Computed values

Crystal	Space group	System	Functional	Result
TiW2N3	P63mc, No. 186	at the lattice parameters of TiNb2N3	r2SCAN meta-GGA	average nearest-neighbor distance ⟨d_NN⟩ 1.960 angstrom; mean distance d_avg of the 4 nearest atoms from the W site 2.087 angstrom
Y2RuNiZn	Imm2	-1% biaxial strain in the (001) plane	HSE06 hybrid DFT	average volume per atom 19 Å³/atom